DFT results

| Compound | Symmetry | Method | Remark | Result |
|---|---|---|---|---|
| Cs$_3$Cu$_2$CdBr$_9$ | No. 164 | r2SCAN+U+rVV10 | - | reflectivity (450 nm) 8 %; reflectivity (550 nm) 2 %; reflectivity (633 nm) 5 %; reflectivity (650 nm) 10 % |
| Na$_3$Sc$_2$IrO$_6$ | No. 12 | r2SCAN meta-GGA | - | average Bader charge of Na 0.87 e; average Bader charge of Sc 2.05 e; average Bader charge of Ir 1.25 e; average Bader charge of O -1.32 e |
| CaCoTeO$_6$ | No. 9 | r2SCAN+U | - | DOS effective mass m$_d$* of the conduction band 11 m_0; effective density of states at the conduction band edge at 300 K 9.7e+20 per cm³; energy difference from the first conduction band to the next with the same spin 0.00 eV; energy offset to the CBM of the other spin channel 0.34 eV; hole effective mass m$_h$* 5.9 m_0; valence band DOS mass 5.6 m_0 |
| SrPtZn | No. 129 | r2SCAN meta-GGA | - | EFG tensor eigenvalue V$_{zz}$ for Sr 0.19 ×10²¹ V/m²; asymmetry parameter η of the Sr EFG tensor 0.00; magnitude of the Sr quadrupole coupling constant 1.37 MHz; highest NQR transition frequency for Sr 0.228 MHz; EFG tensor eigenvalue V$_{zz}$ for Zn 0.52 ×10²¹ V/m²; asymmetry parameter η of the Zn EFG tensor 0.00 |
| MgF2 | Imma | r2SCAN meta-GGA | - | fluorine 2p occupation number per atom 5.9; occupied F 2p band centre relative to the VBM -1.15 eV |
| Ta$_5$Nb$_6$Au | No. 71 | r2SCAN meta-GGA | metallic, and in good metals electrons carry most of the heat | ratio of bulk modulus to shear modulus 4.01; speed of longitudinal sound waves 4.44 km s⁻¹; shear wave velocity 1.92 km s⁻¹; mean acoustic wave velocity 2.17 km s⁻¹; Debye temp. 247 K; minimum lattice thermal conductivity 0.67 W/m·K |
| Sr$_5$Ca$_3$Mn$_5$Ti$_3$O$_{24}$ | No. 1 | r2SCAN+U | - | formation energy per atom -2.9 eV/atom |
| Tl2ReBr6 | Fm-3m | HSE06 hybrid DFT | - | theoretical band gap 2.4 eV |
| LiTlSiF6 | P312 | r2SCAN meta-GGA | - | E(VB) − E(VB−1) 1.32 eV |
| HT-lithium cobaltate | - | r2SCAN+U | - | cobalt 3d occupation number per atom 7.2; occupied Co 3d band centre relative to the VBM -2.05 eV; oxygen 2p occupation number per atom 5.1; occupied O 2p band centre relative to the VBM -3.37 eV |
| ErWB$_4$ | No. 55 | r2SCAN meta-GGA | - | erbium 5d occupation number per atom 2.1; occupied Er 5d band centre relative to the VBM -3.89 eV; tungsten 5d occupation number per atom 4.8; occupied W 5d band centre relative to the VBM -3.37 eV; boron 2p occupation number per atom 2.5; occupied B 2p band centre relative to the VBM -4.56 eV |
| Ba$_2$SnSbTe$_5$ | No. 36 | r2SCAN+rVV10 | - | tellurium 5p density of states at the Fermi energy per eV per tellurium atom 0.19 |
| Sr$_2$AlIrO$_6$ | No. 225 | r2SCAN meta-GGA | - | average QTAIM atomic volume of Sr 15.0 Å3; average QTAIM atomic volume of Al 3.1 Å3; average QTAIM atomic volume of Ir 10.8 Å3; average QTAIM atomic volume of O 11.8 Å3 |
| Y$_5$Rh$_2$In | No. 140 | r2SCAN meta-GGA | - | average QTAIM atomic volume of Y 19.1 Å3; average QTAIM atomic volume of Rh 32.1 Å3; average QTAIM atomic volume of In 44.6 Å3 |
| Tm$_2$RuB$_6$ | No. 55 | r2SCAN meta-GGA | - | modulus of elasticity in shear 202 GPa; Young modulus 463 GPa; transverse contraction ratio 0.15; crystal density 9.00 g/cc; incompressibility K 218 GPa; A$_U$ 0.04 |
| V$_2$IrGe | No. 11 | r2SCAN meta-GGA | - | DOS at E$_F$ with SOC 0.59 per eV per atom |
| Rb$_3$KBr$_4$ | No. 65 | r2SCAN+rVV10 | - | DOS effective mass m$_d$* of the conduction band 0.38 m_0; effective density of states at the conduction band edge at 300 K 5.9e+18 per cm³; energy distance from the lowest conduction band to the next 1.07 eV; hole effective mass m$_h$* 3.1 m_0; valence band DOS mass 6.4 m_0; N$_v$ at 300 K 4e+20 per cm³ |
| SnIrO4 | Cmmm | r2SCAN meta-GGA | - | C$_{44}$ 85.2 GPa; C$_{55}$ 69.6 GPa; C$_{66}$ 30.5 GPa |
| YRhPd$_2$B | No. 123 | r2SCAN meta-GGA | - | yttrium 4d density of states at the Fermi energy per eV per yttrium atom 0.35; rhodium 4d density of states at the Fermi energy per eV per rhodium atom 0.70; palladium 4d density of states at the Fermi energy per eV per palladium atom 0.40; boron 2p density of states at the Fermi energy per eV per boron atom 0.75 |
| SnV$_2$O$_6$ | No. 12 | r2SCAN meta-GGA | - | average Bader charge of Sn 2.55 e; average Bader charge of V 2.20 e; average Bader charge of O -1.16 e |
| CsRb$_2$MoCl$_6$ | No. 59 | r2SCAN+U+rVV10 | - | average QTAIM atomic volume of Cs 37.4 Å3; average QTAIM atomic volume of Rb 28.2 Å3; average QTAIM atomic volume of Mo 13.9 Å3; average QTAIM atomic volume of Cl 32.4 Å3 |
| La$_2$PdSn$_8$ | No. 123 | r2SCAN meta-GGA | - | Fermi-level density of states 0.57 per eV per atom |
| Ti$_6$Ir$_7$Al$_{16}$ | No. 225 | r2SCAN meta-GGA | - | average QTAIM atomic volume of Ti 12.3 Å3; average QTAIM atomic volume of Ir 36.3 Å3; average QTAIM atomic volume of Al 7.1 Å3 |
| Rb$_2$Ba$_3$Br$_8$ | No. 12 | r2SCAN+rVV10 | - | DOS effective mass m$_d$* of the conduction band 0.44 m_0; effective density of states at the conduction band edge at 300 K 7.4e+18 per cm³; energy distance from the lowest conduction band to the next 0.46 eV; hole effective mass m$_h$* 9.2 m_0; valence band DOS mass 14 m_0; N$_v$ at 300 K 1.4e+21 per cm³ |